{"compound": "Ni-Ru-Rh compound Ni2Ru2Rh", "space_group": "C2/m, No. 12", "method": "r2SCAN meta-GGA", "D(EF) [per eV per atom]": 1.06}